Crystal	Space group	System	Theory	Result	measured
CoCuFe2(110) surface	Pmmm, No. 47	6.0 Å film	SevenNet-0 (machine-learned potential)	surface energy σ 1.68 J/m²	-
BeNi(110) surface	Pm-3m, No. 221	9.1 Å film	LDA	work function φ 5.40 eV	-
FeNi3(100) surface	Pmmn, No. 59	6.1 Å film	PBE	mean nearest-neighbour (NN) spacing 2.463 Å; distance between the top and bottom atomic planes of the slab 4.065 Å; minimum nearest-neighbour distance 2.457 Å	-
alpha-trititanium pentaoxide(001) surface	-	5.0 Å film	PBE	maximum site-projected spin moment 0.000 Bohr magnetons	-
Ag2CaHfSn4	P4/mmm, No. 123	neutral Ca on the Sn site (Ca_Sn), 32-atom cell	LDA	density of states N(E) averaged over approximately E_F ± 0.4 eV 0.427 states/eV per atom	-
ordered In0.5Ga0.5Se	Cm, No. 8	-	PBE+D3(BJ)	average volume per atom 26.9 Å³ per atom	-
elemental lithium (Li)	-	(110) thin film, about 10 Å thick, with Ag for the outermost Li	r²SCAN	density of states N(E) averaged over approximately E_F ± 0.2 eV 0.314 states/eV per atom	-
sphalerite zinc monoselenide	-	-	revPBE	calculated E_g (direct) 1.653 eV	band gap 2.6 eV (cubic)
SrCa2F6	I4/mmm	In substituting for Ca, 25% In	r²SCAN	calculated largest eigenvalue gap in the neighborhood of the Fermi level 3.961 eV; calculated E_gap (HOMO-LUMO) 0.000 eV	-
cubic diamond (carbon)	-	-	MEAM (force field)	longitudinal sound velocity v_l (polycrystalline) 15.33 km/s; isotropic aggregate V_S 9.064 km/s; elastic-constant Debye temperature T_D 1681 K	longitudinal speed of sound 18 km/s (diamond, 293 K), transverse speed of sound 12.31 km/s (cubic, 298 K, quasi-isotropic), Debye temperature 2240 K (diamond)
ordered Sb2S1.5Te1.5	Cm, No. 8	-	r²SCAN+D4	hole eff. mass (directional harmonic avg.) 0.134 mₑ	-
SrZrTe6	Amm2	-	vdW-DF-C09	density of states N(E) averaged over approximately E_F ± 0.2 eV 0.419 states/eV per atom	-